Calculated properties

Task: estimate the GGA-PBE result for Hf4AlN3 in No. 194 (on the lattice of Ti4AlN3).
Answer: mean density of states in a window of roughly ±0.4 eV centred on E_F 0.206 states/eV per atom

Task: estimate the GGA-PBEsol result for La2FeAlO6 in No. 148 (+3% biaxial strain in the (0001) plane).
Answer: average volume per atom 11.2 Å³ per atom